crystal & space group & system & method & remark & result \\
\hline
α-quartz silicon(IV) oxide & - & $\mathrm{C_{Si}}$, net spin 1 μB at charge +1 and 0 μB at charge 0 & DD-r2SCAN & - & trap level E$_t$ − E$_v$ (0/+) 2.67 eV; trap depth E$_c$ − E$_t$ (0/+) 7.91 eV \\
first intermediate in the aqueous cleavage of the Hf-O bond of Hf(OH)3-OTi(OH)3 (a cluster model of doped or mixed HfO2) by H2O2 (keeping its O-O bond) & - & 3 further explicit waters, etchant at 1 mol/L, a path on which the metal first binds the new group; at this point: with the bond whole and a new group other than water on the metal & B3LYP-D4/C-PCM & - & Hf–O(leaving group) distance 2.106 Å \\
single antimony atom on the (111) face of copper & - & - & RPBE & not checked against measurements & E$_b$ of the adatom relative to the free atom (negative = bound) -2.595 eV \\
CHF$_2$(a) → CF$_2$(a) + H(a) on the Ir(211) facet & - & - & harmonic transition-state theory on RPBE//rev-vdW-DF2 & the saddle is mainly another motion than the bond's breaking & log10(k$_f$/s⁻¹) at 200 °C 10.7; log10(k$_f$/s⁻¹) at 300 °C 10.9; log10(k$_f$/s⁻¹) at 400 °C 11.1; log10 of the reverse rate constant in s⁻¹ at 300 °C, per site at unit coverages 4.1 \\
clean W(110) & - & reaction HfCl4 → HfCl3* + Cl* at a full inhibitor layer of bis(dimethylamino)dimethylsilane (bound by SiMe2(NMe2)2 → SiC4H12N* + C2H6N*; 1.3 per nm²), less one molecule per cell,, 1.48 nm² cell & optB88-vdW//r2SCAN+rVV10 & not checked against measurements & transition-state energy referenced to the reactants at infinite separation -2.35 eV; surface reaction barrier starting from the adsorbed state 0.22 eV; ΔE$_{TS}$ = E$_{TS}$(with inhibitor) − E$_{TS}$(without inhibitor), best site on each surface 0.09 eV; energy change of reaction from isolated reactants to adsorbed products -2.44 eV \\
ordinary Zn–O bond in the vicinity of the interface of amorphous HfO$_2$ on amorphous InGaZn$_4$O$_7$ & - & 1.9 Å into the amorphous InGaZn4O7 from interface 2, total charge 0, reaction: Zn-O + H2 → Zn-H + H-O & HISS & one path at one site in one model; may include a change elsewhere in the stack; not checked against measurements & forward reaction barrier 0.75 eV; reverse reaction barrier 0.20 eV; ΔE = E$_{final}$ − E$_{initial}$ 0.55 eV \\
one Ti atom on free-standing monolayer GaSe with one Se vacancy in the upper face & - & - & r2SCAN+rVV10 & this method missed its lab check; a lower state that displaces an atom of the sheet isn't counted & binding energy at the global-minimum site with respect to the free atom, positive if bound 4.58 eV; energy change on moving one Ti atom from the bulk to its most stable site 0.30 eV; ΔE at the most stable site, relative to an adatom on the defect-free sheet -3.44 eV \\
HfN (hafnium(III) nitride) & #225 & O bound to the N vacancy, O next to 6 Hf, including the vacancy's formation, O taken from O2 gas, removed N referred to the pure element & RPBE on rescaled r2SCAN geometries & not checked against measurements & solution energy E$_{sol}$ excluding zero-point energy -0.95 eV; energy of solution corrected for zero-point vibrations using r2SCAN frequencies -0.93 eV \\